{"compound": "tetragonal Al₄In₂YTb", "space_group": "P4/mmm, No. 123", "method": "r²SCAN", "bulk modulus [GPa]": 72}
{"compound": "trigonal SnInO₃", "space_group": "P3̄1m, No. 162", "method": "PBEsol", "bulk modulus [GPa]": 86}
{"compound": "Ta10Nb3", "space_group": "P-1", "method": "PET-MAD-S 1.6 (machine-learned potential)", "bulk modulus [GPa]": 128}
{"compound": "WTa5Ti2", "space_group": "P-4m2", "method": "HSE06", "bulk modulus [GPa]": 201}
{"compound": "Zr2BP", "space_group": "Cmcm", "method": "PBEsol", "bulk modulus [GPa]": 130}
{"compound": "tetragonal Al₃Ni₃PtCo", "space_group": "P4mm, No. 99", "method": "r²SCAN", "bulk modulus [GPa]": 199}
{"compound": "trigonal Co₈MoWTi₂", "space_group": "P3m1, No. 156", "method": "r²SCAN", "remark": "doubtful", "bulk modulus [GPa]": 208}
{"compound": "tetragonal RhRuTi₆", "space_group": "I4/mmm, No. 139", "method": "PET-OMat-S (machine-learned potential)", "bulk modulus [GPa]": 138}
{"compound": "orthorhombic Pd₃Co", "space_group": "Cmmm, No. 65", "method": "HSE06", "bulk modulus [GPa]": 152}
{"compound": "trigonal Pd₂MoTi₃", "space_group": "P3̄m1, No. 164", "method": "MACE-MPA-0 (machine-learned potential)", "bulk modulus [GPa]": 165}
{"compound": "beta-cristobalite SiO2", "space_group": "I-42d", "method": "PBEsol", "bulk modulus [GPa]": 22, "expt.": "SiO2 (amorphous): bulk modulus 36 GPa (293 K, vitreous silica aged at 1000 C)"}
{"compound": "MgNi6Ga", "space_group": "P4/mmm", "method": "MACE-MPA-0 (machine-learned potential)", "bulk modulus [GPa]": 142}